Computed values

Formula, Space group, Functional, Remark, Heat of formation [eV per atom]
Sr₃In₂As₄, C2/m, r²SCAN, -, -1.02
MgZn₂O₃, P4̄m2, r2SCAN+D3(BJ), -, -2.04
Y₂OS₂, Ibam, LDA, doubtful: it includes the strain energy of another functional's geometry, -2.86
HfCu6Ga, P4/mmm, LDA, doubtful: it includes the strain energy of another functional's geometry, -0.01
Ti₄Fe, I4/m, AM05, doubtful: it includes the strain energy of another functional's geometry, -0.16
LiHfIrSn, F4̄3m, GGA-PBEsol, -, -0.76
WAuSe4, P2/m, GGA-PBEsol, -, -0.12
InSn, P4/mmm, r²SCAN, -, 0.12